DFT results

compound  case  theory  remark  result
the reaction NH3* → NH2* + H* on Mo(110) precovered with 6.2 Br per nm²  1.12 nm² cell  harmonic transition-state theory on optB88-vdW//rev-vdW-DF2  the same calculation in rev-vdW-DF2 missed its lab check on clean surfaces' barriers; any barrier to entering the layer is left out  decadic logarithm of the reactive sticking coefficient at 300 °C in the absence of blocking by the layer -1.9
the reaction HCOOH* → HCOO* + H* on Ru(0001) precovered with 1.3 (EtCp) per nm²  1.59 nm² cell  harmonic transition-state theory on RPBE//rev-vdW-DF2  any barrier to entering the layer is left out  decadic logarithm of the reactive sticking coefficient at 300 °C in the absence of blocking by the layer -6.0
surface reaction CH3OH_ads → CH2OH_ads + H_ads on Rh(111) with 6.0 × 10¹⁴ cm⁻² of preadsorbed CO  surface cell area 1.01 nm²  harmonic transition-state theory on optB88-vdW//rev-vdW-DF2  the same calculation in rev-vdW-DF2 missed its lab check on clean surfaces' barriers; any barrier to entering the layer is left out  decadic logarithm of the reactive sticking coefficient at 300 °C in the absence of blocking by the layer -0.8
MoF6(ads) → MoF5(ads) + F(ads) on tetragonal MoSi2(112) (Si termination, Si precoverage 16.9 nm⁻²)  surface cell area 1.24 nm²  harmonic transition-state theory on rev-vdW-DF2  this method missed its lab check on clean surfaces' barriers; the layer has a lower arrangement that the search missed; the surface itself rearranges; counts from the reactant's rearranged layer; only an estimate, as no saddle converged; further bonds break past the saddle  log10 γ at 300 °C, γ = reaction probability per gas-surface collision 0.0
elementary reaction SiH3Cl* → SiH2Cl* + H* on the Si-terminated (111) surface of C54-phase TiSi2 at a preadsorbed Cl coverage of 10.3 nm⁻²  surface cell area 1.36 nm²  harmonic transition-state theory on optB88-vdW//rev-vdW-DF2  the same calculation in rev-vdW-DF2 missed its lab check on clean surfaces' barriers; the layer has a lower arrangement that the search missed; the surface itself rearranges; counts from the reactant's rearranged layer; the top may be too high, as its layer is in a higher form than the reactant's; may include a further rebuilding of the surface  decadic logarithm of the reactive sticking coefficient at 300 °C in the absence of blocking by the layer -12.2
the reaction HI* → H* + I* on Al-terminated θ-CuAl2(001) precovered with 13.7 O per nm²  1.46 nm² cell  harmonic transition-state theory on optB88-vdW//rev-vdW-DF2  the same calculation in rev-vdW-DF2 missed its lab check on clean surfaces' barriers; the layer has a lower arrangement that the search missed; the barrier may be far too high, as the path may not begin at the reactant's lowest pose; the saddle has no imaginary mode on a rigid slab; the surface itself rearranges; counts from the reactant's rearranged layer; the top may be too high, as its layer is in a higher form than the reactant's; may include a further rebuilding of the surface; the saddle is mainly another motion than the bond's breaking  decadic logarithm of the reactive sticking coefficient at 300 °C in the absence of blocking by the layer -13.6